First-principles data

CsRb2ReO4 (space group I-4), +2.4% biaxial strain in the (001) plane; HSE; volume per atom 22.8 Å³ per atom
tetragonal GdY5Ag4Al2 intermetallic (space group I4/mmm, #139); HSE; volume per atom 24.1 Å³ per atom